Computed values

ordered TcAs<sub>1.5</sub>P<sub>2.5</sub> (space group P1, #1) by vdW-DF-cx (remark: doubtful: the gap is so narrow that the bands may be crossed or inverted) → calculated E<sub>g</sub> (direct) 0.331 eV
ordered AlAs<sub>0.25</sub>Sb<sub>0.75</sub> (space group Pmm2, #25), cell parameters taken from Ga<sub>4</sub>AsSb<sub>3</sub> by HSE → calculated E<sub>g</sub> (direct) 1.483 eV
KAg2SbCl6 (space group R-3) by r²SCAN0 → calculated E<sub>g</sub> (direct) 5.078 eV
Mg2SiO4 (space group Fd-3m) by M06-SX → calculated E<sub>g</sub> (direct) 7.719 eV; vs expt.: Mg2SiO4 (forsterite, Pnma): band gap 8.7 eV (300 K, normal-incidence specular reflectance)
InAlBSb3 (space group Pmn21) by GGA-PBEsol (remark: doubtful: the gap is so narrow that the bands may be crossed or inverted) → calculated E<sub>g</sub> (direct) 0.075 eV
ordered Cs<sub>0.4</sub>Na<sub>0.6</sub>H (space group C2/m, #12) by optB86b-vdW → calculated E<sub>g</sub> (direct) 2.967 eV
LuKO<sub>2</sub> (space group R-3m, #166) by DD-RSH-CAM → calculated E<sub>g</sub> (direct) 3.567 eV
Sr2AlNbO6 (space group Fm-3m), +1.6% uniaxial strain along [110] by HSE → calculated E<sub>g</sub> (direct) 4.440 eV
CdZrO3 (space group Pnma) by evGW@r²SCAN → calculated E<sub>g</sub> (direct) 4.217 eV
SiGe (space group Fmmm) by HSE → calculated E<sub>g</sub> (direct) 0.775 eV
K3HCl2 (space group P-3m1) by LDA → calculated E<sub>g</sub> (direct) 3.847 eV
ordered In<sub>0.75</sub>Ga<sub>0.25</sub>P<sub>0.75</sub>Sb<sub>0.25</sub> (space group Pmm2, #25) by B1WC → calculated E<sub>g</sub> (direct) 0.536 eV